DFT results

We ran DFT (r2SCAN) on trigonal Ni$_{2}$ZnSi$_{2}$ in P-3m1 and found that its calculated band-gap energy is 0.00 eV.

We ran DFT (r2SCAN) on rhombohedral KAl(CO$_{3}$)$_{2}$ in R-3 and found that its formation energy relative to the convex hull is 0.0 meV/atom, its cohesive energy of the solid is 5.76 eV/atom and its crystal density is 2.72 g/cm3.

When RbNaAuAs in P21/m is calculated with r2SCAN+rVV10, the cell volume per atom is 27.1 A^3/atom.

When hexagonal SrRh$_{3}$Ge$_{2}$ in P6/mmm is calculated with DFT (r2SCAN), the bare Drude plasma energy is 4.94 eV, the lowest bare plasma energy over all polarisations is 2.85 eV, the first (lowest) plasmon energy is 4.27 eV, the transparency window width above the plasmon energy is 0.00 eV, the Q$_{LSP}$ (−ε′/ε″) at 633 nm is 0.16 and the opaque-surface solar absorptance α$_{sol}$ is 40 %.

We ran hybrid DFT (HSE06) on orthorhombic BaPdCl$_{4}$ in Pbcn and found that its calculated band-gap energy is 2.91 eV.

When orthorhombic Cs$_{2}$KHgBr$_{5}$ in Cmc2$_{1}$ is calculated with r2SCAN+rVV10, the cell volume per atom is 37.4 A^3/atom.

When orthorhombic RbPbRhF$_{6}$ in Imma is calculated with DFT (r2SCAN), the occupation n_4d per Rh atom is 7.1, the Rh 4d-band center vs. VBM (occupied states) is -2.13 eV, the occupation n_2p per F atom is 5.6 and the F 2p-band center vs. VBM (occupied states) is -4.17 eV.

We ran hybrid DFT (HSE06) on tetragonal calcium tantalum oxynitride in I4/mcm and found that its calculated minimum direct energy gap is 2.47 eV, its calculated E$_{g}$ (with SOC) is 2.33 eV and its calculated minimum direct band gap with spin-orbit coupling is 2.36 eV. When CaTaO2N (perovskite, Pnma) is measured, the band gap is 2.4 eV.